F on O's site next to La on Zr's site in HfZrO4 [Pc] (polar orthorhombic phase, Hf and Zr in alternate (001) planes, charge -1, spin 1/2, on the O site with 1 Hf and 2 Zr at a mean 2.11 Å, about C1 symmetry, nucleus: F with 1 Zr at 2.17 Å, 1 Hf at 2.18 Å and 1 La at 2.45 Å, part of the defect, 2.17 Å from the atom with the most spin) was studied in HSE06 hybrid DFT (remark: this charge is never the stable one; in a test radical the isotropic part was over 25% off the all-electron value), where its isotropic ¹⁹F hyperfine coupling a equals -5.31 MHz and its axial ¹⁹F hyperfine coupling b (A∥ = a + 2b) equals 10.9 MHz.